First-principles data

In2Te3 (space group Imm2) by B3LYP -> calculated least direct gap 1.19 eV; vs experiment: In2Te3 (F-43m): smallest direct gap 1.14 eV (298 K)
CaAlSiN3 (space group Cc), on the r2SCAN structure by DD-r2SCANH -> calculated least direct gap 5.62 eV; vs experiment: CaAlSiN3 (Cmc21): optical gap 5.3 eV (powder, absorption edge, approximate, diffuse reflection)
Cs3Nb2AsSe11 (space group Cc), on the r2SCAN+rVV10 structure by r2SCANh -> calculated least direct gap 2.06 eV
cubic Rb2TeI6 by rev-vdW-DF2 -> calculated least direct gap 1.44 eV